formula & case & method & remark & C_Q (e²qQ/h) of ⁷¹Ga [MHz] \\
\hline
amorphous InGaZnO4 generated with a cooling rate of 3 K/ps & Ga atom (bonded to 4 O; 3.84 Å from the defect) at interstitial H (charge -1; as H on metal; nearest metals Zn at 1.8 Å, Zn at 2.0 Å, Ga at 2.0 Å, Ga at 2.8 Å and Zn at 3.1 Å) & LAK on r2SCAN geometries & such values missed their lab check; a learned potential made the glass; usually not the lowest form at this charge; the sign means little, as η is near 1 & -24.0 \\